{"compound": "AgSb2", "space_group": "P-3m1", "system": "121Sb Mössbauer spectrum", "method": "r²SCAN+rVV10", "isomer shift against InSb (Sb) [mm/s]": -1.89, "quadrupole coupling (Sb) [mm/s]": -0.34, "field gradient Vzz (Sb) [×10²¹ V/m²]": 0.78, "field gradient's asymmetry (Sb)": 0.00}